## zincblende indium(III) phosphide (space group F-43m), H<sub>i</sub>–V<sub>In</sub> center, charge -2, C3v symmetry, local vibrational mode: the 3rd highest of 3, mostly of atoms other than the defect's H, in a phonon gap
PBEsol at r2SCAN's lattice results
remark: its lab check passed, but had no case like this
harmonic frequency calculated in the 64-atom host supercell with one k-point: 201 cm^-1

## low quartz (silicon dioxide), O<sub>i</sub>–C<sub>Si</sub> center, charge +1, C1 symmetry, local vibrational mode: the highest of 2
HSE06 at r2SCAN's lattice results
remark: its lab check passed, but had no case like this
harmonic vibrational wavenumber: 1573 cm^-1

## bare ruthenium (0001) substrate, band of the up-and-down vibration of H bonded to three Ru (one mode per cell) at the reacting site after the step NH3 → NH2* + H* (NH3 dissociates at a bond to H), 1.0 nm² surface cell
PBEsol results
remark: such values missed their lab check in r2SCAN+rVV10; the product may have lower forms
ω<sub>harm</sub>: 1122 cm^-1

## Si(100)-(2×1) with coadsorbed NH<sub>2</sub> and H (one pair per dimer, all NH<sub>2</sub> along one edge of the dimer row), band of the antisymmetric N-H stretch of NH2 bonded to Si (4 modes per cell) at the reacting site before the step N-H* + MoO2Cl2 → N-MoO2Cl* + HCl, 1.2 nm² surface cell
r2SCAN+rVV10 results
intensity-weighted band center in the harmonic approximation: 3566 cm^-1
anharmonic vibrational frequency in the Morse approximation: 3407 cm^-1
harmonic frequency of the deuterated isotopologue (D replacing H): 2628 cm^-1